Computed values

Task: estimate the DFT (r2SCAN) result for WSb₂S (C2/m, monoclinic).
Answer: cell parameter a 18.50 Å, unit cell dimension b 3.221 Å, lattice parameter c 6.548 Å, mass density 7.842 g/cm^3, ⟨dNN⟩ 2.615 Å and lattice parameter β (conventional cell) 94.35 °

Task: estimate the hybrid DFT (HSE06) result for Sb at the Nb position in monoclinic wolframite scandium orthoniobate (1 out of 4).
Answer: cell parameter a 4.804 Å, unit cell dimension b 5.668 Å, lattice parameter c 5.101 Å, mean distance between the dopant and its 6 nearest neighbours 1.988 Å and lattice volume change on a per-atom basis 0.119 %